Computed values

crystal; space group; theory; result
Rb₃Tl₃CaCl₈; R-3m; r2SCAN+rVV10; "Rb 4p orbital occupancy per atom 6.0; occupied Rb 4p band center relative to the valence band maximum -9.09 eV; Tl 6s orbital occupancy per atom 1.9; occupied Tl 6s band center relative to the valence band maximum -2.86 eV; Tl 6p orbital occupancy per atom 0.7; Cl 3p orbital occupancy per atom 5.7"
Fr₂RbVF₆; R-3m; r2SCAN+U; "Rb 4p orbital occupancy per atom 6.0; occupied Rb 4p band center relative to the valence band maximum -10.36 eV; V 3d orbital occupancy per atom 2.9; occupied V 3d band center relative to the valence band maximum -2.29 eV; F 2p orbital occupancy per atom 5.7; occupied F 2p band center relative to the valence band maximum -4.42 eV"
Ba5CaMg6; Immm; r2SCAN; "Ba 5p orbital occupancy per atom 6.0; DOS-weighted average of E − E_F over occupied Ba 5p states -14.22 eV"
Cu₃Sc₄Te₈; Imm2; r2SCAN+rVV10; "Te 5p orbital occupancy per atom 4.7; DOS-weighted average of E − E_F over occupied Te 5p states -2.49 eV"
CaPtN; P42/mmc; r2SCAN; "Pt 5d orbital occupancy per atom 8.6; DOS-weighted average of E − E_F over occupied Pt 5d states -3.96 eV; N 2p orbital occupancy per atom 4.4; DOS-weighted average of E − E_F over occupied N 2p states -4.99 eV"
Cu₂Mg₂(PO₄)₂(OH)₂·5H₂O; C2/c; r2SCAN+U+rVV10; "O 2p orbital occupancy per atom 5.1; occupied O 2p band center relative to the valence band maximum -3.19 eV"
VRhGa; P-62m; r2SCAN; "Ga 4p orbital occupancy per atom 2.4; DOS-weighted average of E − E_F over occupied Ga 4p states -3.70 eV"
CoRh₄Al₅; P4/mmm; r2SCAN; "Co 3d orbital occupancy per atom 8.0; DOS-weighted average of E − E_F over occupied Co 3d states -1.99 eV; Rh 4d orbital occupancy per atom 8.5; DOS-weighted average of E − E_F over occupied Rh 4d states -3.53 eV; Al 3p orbital occupancy per atom 2.1; DOS-weighted average of E − E_F over occupied Al 3p states -4.69 eV"
Cs₂AgBr₃; Pnma; r2SCAN+rVV10; "Cs 5p orbital occupancy per atom 6.0; occupied Cs 5p band center relative to the valence band maximum -6.99 eV; Ag 4d orbital occupancy per atom 9.9; occupied Ag 4d band center relative to the valence band maximum -1.95 eV; Br 4p orbital occupancy per atom 5.7; occupied Br 4p band center relative to the valence band maximum -1.45 eV"
Ca₅Mg₄Rh₄; I4/m; r2SCAN; "Rh 4d orbital occupancy per atom 9.1; DOS-weighted average of E − E_F over occupied Rh 4d states -1.70 eV"
C₁₈H₂₄FeN₁₄O₆; R-3; r2SCAN+rVV10; "N 2p orbital occupancy per atom 3.1; occupied N 2p band center relative to the valence band maximum -6.78 eV; H 1s orbital occupancy per atom 0.6; occupied H 1s band center relative to the valence band maximum -8.30 eV"
Hf₂Zr₆Fe; P-62m; r2SCAN; "Hf 5d orbital occupancy per atom 3.1; DOS-weighted average of E − E_F over occupied Hf 5d states -1.52 eV; Zr 4d orbital occupancy per atom 3.1; DOS-weighted average of E − E_F over occupied Zr 4d states -1.61 eV; Fe 3d orbital occupancy per atom 6.9; DOS-weighted average of E − E_F over occupied Fe 3d states -1.85 eV"